{"formula": "YThSbP", "sg": "R3m", "xc": "PBEsol, at 300 K with vibrations", "volume at 300 K with vibrations by PBEsol [Å³ per atom]": 26.58}
{"formula": "monoclinic Sn3I8Cl12", "sg": "C2, no. 5", "xc": "r2SCAN+rVV10", "volume [Å³/atom]": 36.7}